La4Ir (Pbcm), no spin by r2SCAN meta-GGA => density 7.43 g/cm³, cohesive energy 4.96 eV/atom, states at Fermi level 1.319 per eV per atom
orthorhombic CsTl4Bi2 (Pnnm, No. 58) by r2SCAN+rVV10 => formation energy -0.2 eV/atom